First-principles data

With rev-vdW-DF2, we obtain for S substituting for Pd in freestanding pentagonal-structured monolayer PdS2 (remark: such values missed their lab check) a transition level above valence band (+1/0) of -0.36 eV, a transition level below conduction band (+1/0) of 1.66 eV, a transition level relative to the vacuum level (+1/0) of -6.14 eV, a transition level above valence band (0/-1) of 1.91 eV, a transition level below conduction band (0/-1) of -0.61 eV and a transition level relative to the vacuum level (0/-1) of -3.87 eV.
With dielectric-dependent range-separated hybrid r2SCAN, we obtain for W replacing one Se atom in an isolated Janus WSSe monolayer of 2H type (remark: such values missed their lab check) a transition level above valence band (0/-1) of 2.16 eV, a transition level below conduction band (0/-1) of 0.61 eV and a transition level relative to the vacuum level (0/-1) of -3.96 eV.
With r2SCAN with HSE06 band edges + a polaron self-interaction correction, we obtain for a Ge-on-Zr substitution in ordered Hf0.5Zr0.5O2 [#2] (chemically ordered alloy) (remark: the carriers may be the host's own; a charge may not be stable; the host's gap may be too narrow; the carriers probably lie mostly on the host's atoms) a transition level above valence band (+2/+1) of 0.72 eV and a transition level below conduction band (+2/+1) of 4.66 eV.
Calculations on Nb on W's site beside N on S's site in free-standing monolayer 2H-WS2 with HSE06 (remark: such values missed their lab check) yield a transition level above valence band (0/-1) of 0.96 eV, a transition level below conduction band (0/-1) of 1.40 eV, a transition level relative to the vacuum level (0/-1) of -5.15 eV, a transition level above valence band (-1/-2) of 2.11 eV, a transition level below conduction band (-1/-2) of 0.25 eV and a transition level relative to the vacuum level (-1/-2) of -4.00 eV.